Computed values

| Compound | Space group | System | Theory | Remark | Calculated largest gap near EF [eV] | Calculated ε(lowest unoccupied) − ε(highest occupied) [eV] | measured |
|---|---|---|---|---|---|---|---|
| FrNa2SbS4 | I-42m, no. 121 | neutral vacancy on the Na sublattice, supercell of 32 atoms | DFT-r2SCAN | - | 2.738 | 0.000 | - |
| KLaGeS4 | P2_1, no. 4 | neutral vacancy on the S sublattice (site 4 of 4), supercell of 28 atoms | DFT-PBEsol | - | 2.140 | 2.140 | undoped KLaGeS4 (monoclinic, P21): band gap = 3.4 eV |
| Bi2Ge3O9 | P6_3/m, no. 176 | - | evGW0@r2SCAN | - | 5.455 | 5.455 | - |
| Cd2Zn2S3Se | R3m, no. 160 | Cd-site Mg (site 1 of 4), substitution level 1/12 | DFT-PBEsol | - | 0.521 | 0.521 | - |
| AsNbO4 | Pc, no. 7 | neutral As-on-Nb antisite defect, supercell of 24 atoms | DFT-HSE06 | - | 3.049 | 3.049 | - |
| Zn2BiSbO6 | R-3, no. 148 | neutral vacancy on the Zn sublattice, supercell of 40 atoms | DFT-PBEsol | - | 2.134 | 0.000 | - |
| Cs2BeO2 | C2/m | - | DFT-PBEsol | - | 2.588 | 2.588 | - |
| Pb4Sn3Se2Te5 | Cm, no. 8 | neutral vacancy on the Sn sublattice (site 3 of 3), supercell of 42 atoms | DFT-HSE06 | - | 0.469 | 0.000 | - |
| Sr4IrO6 | R-3c | Rh substituting for Ir, 1 in 4 | DFT-PBEsol | - | 1.897 | 0.000 | - |
| CsIrS2 | P63/mmc | neutral S vacancy, 32-atom cell | CAM-B3LYP+SOC | doubtful: the k-mesh, or the interpolation on it, may be too coarse | 3.158 | 3.158 | - |
| Mg3GaAlN4 | Cc, no. 9 | neutral vacancy on the Mg sublattice (site 3 of 3), supercell of 36 atoms | DFT-r2SCAN | doubtful: the moment doesn't fit the electron count, so bands are partly filled on this k-mesh | 2.695 | 0.000 | - |
| CdZn3STe3 | Pm, no. 6 | Te-site Br (site 3 of 6), substitution level 1/12 | BEEF-vdW | - | 0.584 | 0.000 | - |